Computed values

YCd2AsO6 (space group R3); HSE06; calculated energy gap 3.58 eV